DFT results

1. orthorhombic Cr2Mo3O12 in Pbcn: r²SCAN+DMFT at 600 K magnetic ions' share of the states at the poorer edge of the gap by DMFT, taken as 0 if there is no gap or a wide band sets it 34 %